First-principles data

Compound, Symmetry, Case, Theory, Remark, Interatomic distance of the most elongated Ti-Al neighbor pair at 17.5% applied shear strain [Å]
TiAl, P4/mmm, "L10 structure, in shear on (001) along [110], other stresses relaxed", r²SCAN, "run without spin, though a magnetic state lies lower at the highest stress", 3.080